We ran r2SCAN+SOC on ZrMoGe (space group Pnma, orthorhombic) and found that its volume is 17.5 Å³ per atom.

We ran SevenNet-l3i5 (machine-learned potential) on Ti3Ru2 (space group P4/mmm, tetragonal) and found that its volume is 15.2 Å³ per atom.